Calculated properties

Crystal; Space group; Case; Method; Result
tetragonal FeNb₂NiSn₂; I-42d; -; MACE-MPA-0 (machine-learned potential); formation energy -0.24 eV/atom
ZrCo4Ge6; I-42m; (001) surface, 8.5 Å film; r2SCAN; work function 5.05 eV